Crystal & Case & Theory & Remark & Result \\
\hline
freestanding ZrO$_2$ membrane with ($\bar{1}$11) faces and 6 cation layers, derived from the monoclinic P21/c polymorph & bare, doped with 1 Al for Zr and 1 F for O per 44 Å² cell, dopants in the middle layers & one-shot HSE06 on r²SCAN+rVV10 orbitals and geometries & not checked against measurements & E$_{sol}$ per Al (corundum + HF → monoclinic ZrO$_2$ + H$_2$O) 0.544 eV per Al \\
β-Ga$_2$O$_3$(100) slab in vacuum (6 cation layers, bulk space group C2/m) & bare (2×1) cell, 1 Al_Ga per 35 Å², dopants in the cation layer beneath the outermost one, indexed on a 12.2 × 3.0 × 5.8 Å cell & LDA on r²SCAN+rVV10 geometries & not checked against measurements & solution energy (taking up corundum and giving off β-Ga2O3) 0.251 eV per Al; doping-induced change in the vacuum level difference (dopant-side surface minus opposite surface) 0.00 eV \\